Computed values

With PET-OMat-S (machine-learned potential), we obtain for ordered Hf1.5Ti0.5VSi2Ge (Pmm2) (remark: doubtful: the cell and its end members may not have kept one structure) a ΔE_mix vs. Cmmm Ti2VSi2Ge and Cmmm Hf2VSi2Ge of 9.885 meV per atom.